{"compound": "Cs2 Mn4 S5", "space_group": "C2/m, monoclinic", "method": "DFT-PBE", "theoretical E_g [eV]": 0.89}
{"compound": "Cs4CaCdSe4", "space_group": "Pban", "method": "r2SCAN+rVV10", "density ρ [g/cm3]": 4.25, "ΔE vs. competing phases [meV per atom]": 34, "atomization energy per atom [eV per atom]": 3.20}
{"compound": "Lu1 O4 Sb1", "space_group": "P2/c, monoclinic", "method": "DFT-r2SCAN", "density ρ [g/cm3]": 8.03, "ΔE vs. competing phases [meV per atom]": 18, "atomization energy per atom [eV per atom]": 5.62}
{"compound": "YCo2Ni", "space_group": "R-3m", "method": "DFT-r2SCAN", "net magnetic moment μ [μ_B/atom]": 0.00}
{"compound": "D03-type V3Ga", "method": "DFT-PBE", "theoretical E_g [eV]": 0.00, "lab value": "V3Ga (β, Cr3Si type, Pm-3n): band gap 0 eV (a metal, no gap)"}
{"compound": "PbHfO3", "space_group": "R3c", "system": "compare: mixture", "method": "PBEsol against the same mixture", "formation energy with respect to competing phases (PBEsol) [meV per atom]": 13}
{"compound": "Na2 S2 Zn1", "space_group": "Ibam, orthorhombic", "method": "DFT-r2SCAN", "theoretical minimum direct band gap [eV]": 3.10}
{"compound": "MnCrSeS", "space_group": "Cm", "method": "DFT-HSE06", "theoretical E_g [eV]": 1.80}
{"compound": "F1 O1 Tl1", "space_group": "Cmcm, orthorhombic", "method": "r2SCAN+rVV10", "density ρ [g/cm3]": 8.10, "atomization energy per atom [eV per atom]": 3.30, "lab value": "F1 O1 Tl1 (cubic, I213): density 9.9 g/cm³"}
{"compound": "LiAuI4", "space_group": "P21/c", "method": "DFT-HSE06", "theoretical minimum direct band gap [eV]": 1.25}
{"compound": "Cl3 Lu2 N1", "space_group": "P2_1/m, monoclinic", "method": "DFT-HSE06", "theoretical E_g [eV]": 4.37}
{"compound": "CoNiGe2", "space_group": "P21/m", "method": "DFT-r2SCAN", "formation energy [eV per atom]": -0.17}
{"compound": "Ga1 Ru1 Zr1", "space_group": "P-62m, hexagonal", "method": "DFT-PBE", "density ρ [g/cm3]": 8.50, "atomization energy per atom [eV per atom]": 5.78, "Fermi-level density of states [per eV per atom]": 0.80}
{"compound": "Cu4 Na1 Se4", "space_group": "P6_3/mmc, hexagonal", "method": "DFT-r2SCAN", "density ρ [g/cm3]": 5.64, "atomization energy per atom [eV per atom]": 3.36, "Fermi-level density of states [per eV per atom]": 0.27}
{"compound": "Hg1 Mn3 O6", "space_group": "C2/m, monoclinic", "method": "r2SCAN+U", "volume [A^3/atom]": 12.1}
{"compound": "Eu2 F2 H1 I1", "space_group": "P-3m1, trigonal", "method": "DFT-r2SCAN", "formation energy [eV per atom]": -2.67}
{"compound": "F2 Mn1 Mo1 O4", "space_group": "P1, triclinic", "method": "r2SCAN+U", "volume [A^3/atom]": 11.8}
{"compound": "ordered Cs0.75Na0.25Au", "space_group": "P4/mmm, tetragonal", "method": "DFT-r2SCAN", "theoretical E_g [eV]": 0.00}
{"compound": "CsYZnSe3", "space_group": "Cmcm", "method": "DFT-HSE06", "theoretical E_g [eV]": 3.05, "lab value": "band gap 2.41 eV (orthorhombic, single crystal, (010) face)"}
{"compound": "In2 Se2 Te1", "space_group": "P6_1, hexagonal", "method": "DD-RSH-CAM with spin-orbit coupling", "theoretical E_g^dir − E_g (DD-RSH-CAM) [eV]": 0.00}
{"compound": "A15 Nb3Au", "method": "DFT-PBE", "bulk modulus B [GPa]": 183}
{"compound": "TmPt2Sn", "space_group": "P63/mmc", "method": "DFT-PBE", "bulk modulus B [GPa]": 133}
{"compound": "Li3Eu3Pb2Bi", "space_group": "P-6m2", "method": "DFT-r2SCAN", "G-modulus [GPa]": 26, "Young's modulus of elasticity [GPa]": 62}
{"compound": "Ag1 Br1 Hg1 S1", "space_group": "P2_12_12_1, orthorhombic", "method": "DFT-HSE06", "theoretical minimum direct band gap [eV]": 2.36}